[DFT-r2SCAN] amorphous InGaZnO4 of low density (4.75 g/cm³), In atom (bonded to 5 O; 3.33 Å from the defect) at interstitial H (charge +1; as a hydroxyl; nearest metals Zn at 2.4 Å, Ga at 2.5 Å, Ga at 2.6 Å, In at 2.8 Å and In at 3.0 Å) (remark: such values missed their lab check, which had only other elements; a learned potential made the glass; includes a lasting rearrangement of the glass): quadrupole coupling constant C_Q of ¹¹⁵In = -163 MHz, quadrupole asymmetry parameter η = 0.59